{"compound": "O vacancy near the interface of nitrided SiO2 on Si(001)", "system": "1.2 Å into the amorphous SiO2 from interface 1, total charge 0, reaction: Si-Si + H2 → Si-H + H-Si", "method": "DFT-r2SCAN", "remark": "one path at one site in one model; not checked against measurements", "activation energy of the forward reaction [eV]": 2.33, "barrier height for the reverse reaction [eV]": 2.14, "reaction energy [eV]": 0.19}
{"compound": "N adsorbed on clean Ir(111), coverage 1.3 nm⁻²", "system": "A = 0.76 nm² per surface cell", "method": "r2SCAN+rVV10", "remark": "from a provisional projection", "mean ICOHP of the intact Ir–Ir back bonds before modification, for surface Ir bonded to 1 N of the added atoms [eV]": -1.53, "post-modification mean ICOHP of surviving Ir-Ir back bonds at surface Ir bonded to 1 added N [eV]": -1.30}
{"compound": "the aqueous cleavage of the Ga-O bond of GaF2(H2O)-OGa(OH)2(H2O) (a cluster model of Ga2O3) by OH⁻", "system": "3 further explicit waters, etchant at 1 mol/L, hydrolysis", "method": "PBE0-D3(BJ)/SMD//B3LYP-D4", "remark": "this method missed its lab check; includes the metal's uptake of water; the metal may hold too few waters; forms with a further bridge, which can be much lower, were left out", "Gibbs free energy of association of the separated reactants into the reactant complex at 25 °C [kJ/mol]": -65.9, "transition-state Gibbs energy with respect to the separated reactants (Ga–O scission, 25 °C) [kJ/mol]": -40.2, "relative free energy of the product complex (PC) at 25 °C, with the sum of the isolated reactants set to zero [kJ/mol]": -54.4}
{"compound": "SiMe3(OMe) adsorbed on Mo(110), with half a layer of O in threefold hollows (2×1)", "system": "coverage 0.89 per nm², intact", "method": "rev-vdW-DF2", "remark": "at best metastable, as a reacted form is lower in r2SCAN+rVV10", "length of the shortest adsorbate-to-surface O-Mo bond [angstrom]": 2.50}
{"compound": "dissociative attachment process e + MoCl3Br → Br + MoCl3⁻ in the gas phase", "method": "PBE0-D3(BJ)//ωB97X-D3(BJ)", "remark": "not checked against measurements", "thermochemical threshold E_th(0 K) [eV]": 0.45}
{"compound": "NH2/NH-terminated a-Si3N4 (4.3 NH2 nm⁻², 4.3 NH nm⁻²)", "system": "Hf atom (in Cl3Hf; bonded to 3 Cl, and to 3 N of the surface) of the adsorbed product of the step N-H* + HfCl4 → N-HfCl3* + HCl, coverage = 0.86/nm2", "method": "r2SCAN+rVV10", "remark": "one small patch, and a learned potential made the glass; the surface is metastable, as it has a lower form; the product may have lower forms", "shortest Hf–Cl bond length [angstrom]": 2.33, "longest Hf–Cl bond length [angstrom]": 2.44, "shortest adsorbate–surface Hf–N distance [angstrom]": 2.04, "longest Hf–N bond length to the surface [angstrom]": 2.67, "z coordinate relative to the highest non-hydrogen atom of the slab without adsorbate [angstrom]": 0.4}
{"compound": "interstitial molecular O2 in amorphous In-Ga-Zn-O with In:Ga:Zn of 3:1:2", "system": "at a site next to a void, relaxing in charge state 0 to triplet O2 with one O–Zn bond of 2.45 Å and the other O not bonded to any metal", "method": "HISS", "remark": "a learned potential made the glass; not checked against measurements, and a related check on crystals missed; one site in one model; includes a lasting rearrangement of the glass", "(0/1-) charge transition level below the CBM [eV]": 0.56, "(1-/2-) charge transition level below the CBM [eV]": 1.03}
{"compound": "a-Al2O3 (7.2 OH/nm²)", "system": "reaction [C6H5N]H* + AlMe3 → [C6H5N]AlMe2* + CH4 (AlMe3 = trimethylaluminium) at a full inhibitor layer of aniline (bound by aniline + OH* → C6H6N* + H2O; 4.5 per nm²), less one molecule per cell,, surface cell area 1.11 nm², p = 10 Pa", "method": "transition-state theory on r2SCAN+rVV10", "remark": "not checked against measurements; one patch of a glass that a learned potential made; the slab has a lower form; with estimated vibrations", "log10 of the net rate per site in s⁻¹ at 150 °C, for this reaction in the absence of competing ones": -2.1, "log10 of the net rate per site in s⁻¹ at 250 °C, for this reaction in the absence of competing ones": -2.1, "log10 of the net rate per site in s⁻¹ at 350 °C, for this reaction in the absence of competing ones": -2.1}
{"compound": "isolated Co adatom on Ti(0001)", "method": "DFT-PBEsol", "remark": "the program warned about an electronic state; functionals disagree on its spin", "d(ad–Ti), shortest, most stable site [angstrom]": 2.26, "height above the topmost atom of the clean surface at the most stable adsorption site [angstrom]": 1.50, "abs(m_s) of the adatom from Hirshfeld partitioning, lowest-energy adsorption site [Bohr magnetons]": 0.01}
{"compound": "amorphous multicomponent oxide with In, Ga and Zn cations in a mole ratio of 5:1:3", "system": "O atom (bonded to 3 In and 1 Zn; 3.06 Å from the defect) at interstitial H (charge +1; as a hydroxyl; nearest metals Zn at 2.4 Å, In at 2.7 Å, Ga at 2.8 Å, In at 2.8 Å and Zn at 3.0 Å)", "method": "LAK on r2SCAN geometries", "remark": "such values missed their lab check; a learned potential made the glass", "nuclear quadrupole coupling constant C_Q of ¹⁷O [MHz]": -2.24}
{"compound": "bare TiN(100)", "system": "reaction Ru(tmm)(CO)3 → Ru(tmm)(CO)2* + CO* (Ru(tmm)(CO)3 = tricarbonyl(trimethylenemethane)ruthenium) at a full inhibitor layer of benzotriazole (bound by benzotriazole → C6H4N3* + ½ H2; 5.0 per nm²), less one molecule per cell,, 1.78 nm² cell, gas at 10 Pa", "method": "transition-state theory on r2SCAN+rVV10", "remark": "not checked against measurements; a higher saddle may lie on the way; from a constrained structure, not a true saddle; with estimated vibrations", "activation energy for reaction out of the adsorbed state from the Arrhenius equation at 250 °C [eV]": 2.73, "log10 of the pre-exponential factor for the reaction from the adsorbed state in s⁻¹ at 250 °C": 11.3, "log10 of the forward rate constant from the adsorbed state (s⁻¹) at 250 °C": -15.0, "log10 of the reverse rate constant in s⁻¹ at 250 °C": 1.9, "log10(r_fwd / s⁻¹) per site at 250 °C, reverse reaction neglected": -25.2}
{"compound": "cleavage of the Si–O bond in Si(OSiH3)2(CH3)-OSiH3, a molecular model of low-k organosilicate glass, by the HF2⁻ ion in water", "system": "3 additional explicit water molecules, 1 M etchant, associative mechanism", "method": "ωB97M-V/C-PCM//B3LYP-D4", "remark": "this method missed its lab check", "Gibbs free energy of association of the separated reactants into the reactant complex at 25 °C [kJ/mol]": 35.8, "free energy of the Si–F bond-forming transition state TS1 relative to the isolated reactants at 25 °C [kJ/mol]": 65.9, "free energy of the adduct intermediate relative to the isolated reactants at 25 °C [kJ/mol]": 57.3, "free-energy change from the separated reactants to the second transition state (Si–O bond scission accompanied by hydrogen transfer) at 25 °C [kJ/mol]": 64.7, "relative free energy of the product complex (PC) at 25 °C, with the sum of the isolated reactants set to zero [kJ/mol]": 45.1}
{"compound": "amorphous multicomponent oxide with In, Ga and Zn cations in a mole ratio of 4:2:3", "system": "O atom (bonded to 3 In; 3.17 Å from the defect) at an O vacancy (charge 0; the missing O was bonded to 3 In; nearest metals In at 1.5 Å, In at 2.1 Å, In at 2.5 Å, Zn at 2.8 Å and Zn at 3.3 Å)", "method": "DFT-r2SCAN", "remark": "not checked against measurements; a learned potential made the glass; with the core hole its sign may differ", "O 1s binding energy shift in the initial-state approximation, relative to the O mean in the pristine film [eV]": -0.48, "initial-state O 1s core-level shift (CLS) from the same atom's binding energy in the pristine structure [eV]": 0.00}
{"compound": "diffusion of the Ni self-interstitial along the (101) twin boundary in MnP-type NiSi", "method": "DFT-r2SCAN", "remark": "not checked against measurements", "diffusion barrier along [010] [eV]": 0.24}
{"compound": "the reaction SiBr2N(CH3)2* → N(CH3)2* + SiBr2* on Si-terminated C49-TiSi2(021) (axes a < c < b)", "method": "rev-vdW-DF2", "remark": "not checked against measurements", "reaction energy with each species adsorbed separately [eV]": -0.33}
{"compound": "amorphous In2O3 (a-In2O3)", "system": "O atom (bonded to 4 In; 3.29 Å from the defect) at an O vacancy holding two H (charge 0; as two H on metals; the missing O was bonded to 4 In; nearest metals In at 2.0 Å, In at 2.1 Å, In at 2.9 Å, In at 3.2 Å and In at 3.6 Å)", "method": "DFT-r2SCAN", "remark": "such values missed their lab check; a learned potential made the glass; the structure isn't a minimum in HSE06", "nuclear quadrupole coupling constant C_Q of ¹⁷O [MHz]": 2.84, "quadrupole asymmetry parameter η": 0.77}
{"compound": "(-111) facet of monoclinic HfO2 bearing 2.3 terminal and 2.3 bridging hydroxyl (OH) groups per square nanometer", "system": "reaction HfCl4 → HfCl3* + Cl*, slab cell with a surface area of 1.31 nm²", "method": "optB88-vdW//r2SCAN+rVV10", "remark": "r2SCAN+rVV10 missed its lab check on barriers; a higher saddle may lie on the way; other bonds change too", "transition-state energy relative to the adsorbed state [eV]": 0.32, "E_TS relative to the separated reactants [eV]": -2.35}
{"compound": "ordered Hf0.5Zr0.5O2", "space_group": "#7", "system": "O–O complex (O_i–O_i), polar orthorhombic phase, Hf and Zr in alternate (001) planes, charge +1, spin 1/2, about C1 symmetry, nucleus: Hf with 8 O at 2.05 to 2.36 Å, 2.19 Å from the atom with the most spin", "method": "DFT-HSE06", "remark": "this charge is never the stable one; the isotropic part lacks core polarization", "¹⁷⁷Hf A-tensor eigenvalue of smallest magnitude [MHz]": -8.50, "¹⁷⁷Hf principal hyperfine coupling constant (middle by magnitude) [MHz]": -8.91, "hafnium-177 hyperfine interaction tensor eigenvalue farthest from zero [MHz]": -9.72}
{"compound": "(001) face of bare monoclinic WO3", "system": "ordered monolayer of the carboxylic acid C11H5F17O2 (R-COOH → RCOO* + H*, R = 1H,1H,2H,2H-perfluorodecyl, H* on a surface anion), grafting density 1.84 molecules/nm², 1 per simulation cell", "method": "BEEF-vdW on rev-vdW-DF2 geometries", "remark": "not checked against measurements; protons moved, so the layer isn't quite the equation's product", "energy change per molecule on reaction of the gas with the uncoated surface (negative if energy is released) [eV]": -1.64}
{"compound": "low-density amorphous structure of InGaZnO4 at 5.24 grams per cubic centimetre", "system": "O atom (bonded to 2 Ga and 1 Zn; 2.88 Å from the defect) at interstitial H (charge -1; as H on metal; nearest metals Ga at 1.6 Å, Zn at 2.4 Å, Zn at 2.4 Å, Zn at 2.8 Å and In at 3.0 Å)", "method": "LAK on r2SCAN geometries", "remark": "such values missed their lab check; a learned potential made the glass; usually not the lowest form at this charge", "nuclear quadrupole coupling constant C_Q of ¹⁷O [MHz]": 3.75}
{"compound": "L12 SnNi3", "system": "relaxed using the r2SCAN functional", "method": "DFT-r2SCAN", "mean Fermi velocity v_F [×10⁵ m/s]": 1.86}
{"compound": "Ni2B", "space_group": "#140", "method": "r2SCAN+SOC", "remark": "not checked against measurements", "Sharvin conductance per unit area through the (001) plane [×10¹⁵ S/m²]": 1.10, "Sharvin conductance per unit area through the (100) plane [×10¹⁵ S/m²]": 0.810, "Sharvin conductance per unit area through the (110) plane [×10¹⁵ S/m²]": 0.870, "Sharvin conductance per unit area through the (101) plane [×10¹⁵ S/m²]": 1.04, "Sharvin conductance per unit area through the (111) plane [×10¹⁵ S/m²]": 1.02, "orientation-averaged ballistic conductance per unit area [×10¹⁵ S/m²]": 0.963}
{"compound": "Si2Cl6 adsorbed on the (111) facet of NiSi2 with Si as the terminating layer", "method": "optB88-vdW//rev-vdW-DF2", "remark": "the same calculation in rev-vdW-DF2 missed its lab check", "chemisorption or physisorption energy (negative if bound) [eV]": -0.65, "formation energy relative to HCl(g), SiH4(g) and H2(g) [eV]": -5.57}
{"compound": "amorphous In-Ga-Zn oxide (In:Ga:Zn = 1:1:4)", "system": "hydroxyl's O at interstitial H (charge +1)", "method": "r2SCAN with half a core hole", "remark": "such values missed their lab check; a learned potential made the glass; some sites include a lasting rearrangement of the glass", "mean O K-edge NEXAFS onset of the 3 sites having 3 Zn as bonded neighbours (threshold of 0.25 Mb, spectra broadened by 1 eV and calibrated to the experimental peak of ZnO) [eV]": 533.74, "E_centroid (O K-edge XAS, 528–548 eV, 1 eV broadening, calibrated to expt. ZnO peak, avg. of 15 sites) [eV]": 540.16, "center of gravity of the O K-edge absorption spectrum between 528 and 548 eV (broadened by 1 eV, calibrated against the measured peak of ZnO, lowest of 15 sites) [eV]": 539.82, "spectral centre of mass of the O K-edge absorption (528 to 548 eV, 1 eV smearing, calibrated using the measured peak of ZnO, maximum among 15 sites) [eV]": 540.59, "site-to-site scatter of the normalized first moment of the O K-edge absorption spectrum (1σ, 15 sites) [eV]": 0.22, "mean O K-edge absorption centroid energy of the 3 O atoms bonded to 1 Ga and 2 Zn (window 528–548 eV, broadening 1 eV, energy scale calibrated to the measured peak of ZnO) [eV]": 540.39}
{"compound": "CH2CHCO/Rh(111) adsorption system", "method": "rev-vdW-DF2", "d(C_ads–Rh_surf), shortest [angstrom]": 2.04, "d(O_ads–Rh_surf), shortest [angstrom]": 2.11, "C–H bond length in the adsorbate [angstrom]": 1.10, "longest C–C bond in the adsorbed species [angstrom]": 1.47, "C–O bond length in the adsorbate [angstrom]": 1.28}
{"compound": "isolated neutral Br–Re diatomic system", "system": "lowest state found, E(AB) − E(A) − E(B)", "method": "scalar-relativistic PBE0", "remark": "not checked against measurements", "interaction energy at a separation of 0.8 Å [eV]": 540.4, "interaction energy at a separation of 0.9 Å [eV]": 334.2, "interaction energy at a separation of 1 Å [eV]": 210.8}
{"compound": "4H-SiC", "system": "vacancy–O complex (V_Si–O_i), 4H polytype, charge -1, spin 1/2, on the hexagonal site of Si, about Cs symmetry, nucleus: Si with 4 C at 1.87 to 1.90 Å, 4.56 Å from the atom with the most spin, mean of 2 alike", "method": "PBEsol on HSE06 geometries", "Voronoi spin population of the atom [electrons]": 0.008}
{"compound": "interstitial O in amorphous In-Zn oxide (In:Zn = 1:5)", "system": "at a site where it rests at charge 0 as a peroxide ion, with O bonded to In at 2.19 Å, Zn at 2.32 Å, and O bonded to Zn at 1.99 Å, Zn at 2.02 Å, In at 2.34 Å", "method": "HSE06 (relaxed in HSE06)", "remark": "a learned potential made the glass; not checked against measurements, and a related check on crystals missed; the RPA puts such levels lower in energy; one site in one model; includes a lasting rearrangement of the glass", "(0/2-) charge transition level below the CBM [eV]": 1.03}
{"compound": "electron-induced dipolar dissociation of gaseous SiHFClBr into Cl⁻ and SiHFBr⁺", "method": "ωB97M-V//ωB97X-D3(BJ)", "remark": "not checked against measurements", "thermochemical threshold E_th(0 K) [eV]": 9.11}
{"compound": "gaseous OsBr", "system": "name: osmium monobromide", "method": "r2SCAN-D4//ωB97X-D3(BJ)", "remark": "not checked against measurements; includes a large, rough spin-orbit shift", "vertical ionization energy [eV]": 8.46, "IP_ad [eV]": 8.45, "vertical first electron affinity [eV]": 1.65, "adiabatic electron affinity (AEA) [eV]": 1.84}
{"compound": "Co(CH3CH(CH3)NCHCNCH(CH3)CH3) adsorbate on CoSi(100) with mixed Co/Si termination", "method": "rev-vdW-DF2", "d(Co_ads–Si_surf), shortest [angstrom]": 2.16, "d_min(Co_ads-Co_surf) [angstrom]": 2.49, "d(N_ads–Si_surf), shortest [angstrom]": 1.82, "d(N_ads–Co_surf), shortest [angstrom]": 2.01, "d(C_ads–Co_surf), shortest [angstrom]": 1.97, "longest C–C bond in the adsorbed species [angstrom]": 1.53}
{"compound": "hydrolytic cleavage of the Si–H bond in SiH3-H in liquid water", "system": "+3 explicit H2O, pure H2O, direct, no adduct", "method": "PBE0-D3(BJ)/SMD//B3LYP-D4", "remark": "this method missed its lab check", "ΔG‡ at 25 °C (maximum rise in G from the reactants or any prior minimum) [kJ/mol]": 117.8, "log10 of the reaction rate per bond in 1/s from the Eyring equation for pure water at 25 °C": -7.8}